First-principles data

| compound | case | method | remark | reverse activation barrier from the separately adsorbed products [eV] |
|---|---|---|---|---|
| reaction HCOOH* → HCO* + OH* on Ir(111) precovered with 1.9 hfac per nm² | 1.61 nm² cell, hfac: hexafluoroacetylacetonate | rev-vdW-DF2 | this method missed its lab check on clean surfaces' barriers; the layer rearranges into a higher form than its reference, and a lower one may exist | 0.36 |
| reaction HI* → H* + I* on Ru(0001) precovered with 1.3 dmpd per nm² | 1.59 nm² cell, dmpd: 2,4-dimethylpentadienyl | RPBE//rev-vdW-DF2 | the saddle is mainly another motion than the bond's breaking | 2.41 |